Formula & Space group & Theory & Remark & E_f [eV/atom] \\
\hline
Ba5ZnIn2 & Pbam & SevenNet-0 (machine-learned potential) & - & -0.33 \\
Y2IrNi & Amm2 & r²SCAN+rVV10 & - & -0.64 \\
Nb2Fe3Al & P63/mmc & PET-OMat-S (machine-learned potential) & - & -0.28 \\
Hf2PtSi2 & P4/mbm & DFT (LDA) & doubtful: it includes the strain energy of another functional's geometry & -1.02 \\
Nb2Ru & P-3m1 & DFT-PBEsol & - & -0.23 \\
La2RhAs2 & P63/mmc & DFT-PBEsol & - & -1.25 \\
Ba2ScPd4Sb3 & P-4m2 & r²SCAN-L & doubtful: it includes the strain energy of another functional's geometry & -0.85 \\
Y3Sc7 & C2/m & PET-MAD-S 1.6 (machine-learned potential) & - & 0.09 \\
H6Cd2SeSBr6 & P1 & MACE-MPA-0+D3(BJ) (machine-learned potential) & - & -0.61 \\
YNi2Ga & P6_3/mmc & GAM & doubtful: it includes the strain energy of another functional's geometry & -0.41 \\
ZrNi2Si2 & P4/nmm & hybrid DFT (HSE06) & doubtful: it includes the strain energy of another functional's geometry & -0.87 \\
Au6CuIn2 & P4_2/mnm & AM05 & doubtful: it includes the strain energy of another functional's geometry & -0.11 \\
TaI3Br & C2/m & DFT (LDA) & doubtful: it includes the strain energy of another functional's geometry & -0.91 \\
Fr2TlTaO4 & Imm2 & hybrid DFT (HSE06) & - & -2.03 \\
YAlGeO5 & Pbam & WC & doubtful: it includes the strain energy of another functional's geometry & -2.85 \\
MoPd2 & Cmcm & MACE-MPA-0 (machine-learned potential) & - & -0.08 \\